DFT results

rev-vdW-DF2 run on atomic C adsorbed on Ru(0001) precovered with 5.9 CO per nm², 1.02 nm² cell (remark: this method missed its lab check on clean surfaces) finished: formation energy (against CH4(g) and H2(g)) = 1.24 eV, change in adsorption energy from the clean surface (positive if weaker) = 0.14 eV
RPBE//rev-vdW-DF2 run on Mo(CH3NCH2)(N(CH3)2)3 adsorbed on Mo(111) (remark: the same calculation in rev-vdW-DF2 missed its lab check; some starts fell apart, so it may be short-lived) finished: formation energy (against Mo(s), CH4(g), NH3(g) and H2(g)) = 10.21 eV
HISS run on low-density amorphous InGaZnO₄ (5.53 g/cm³) with one O atom replaced by N, at an O site originally bonded to Zn at 1.82 Å, Ga at 1.90 Å, In at 2.21 Å, In at 2.49 Å, Fermi level at the conduction band minimum, against ½N2 and ½O2 (remark: a learned potential made the glass; not checked against measurements, and a related check on crystals missed; a single hole may be bound too weakly; one site in one model) finished: formation energy (charge 0) = 4.77 eV
optB88-vdW//rev-vdW-DF2 run on NH* on Rh(111) at a NH precoverage of 7.9 nm⁻², 1.01 nm² cell (remark: the same calculation in rev-vdW-DF2 missed its lab check on clean surfaces) finished: formation energy (against NH3(g) and H2(g)) = 1.23 eV, change in adsorption energy from the clean surface (positive if weaker) = 1.48 eV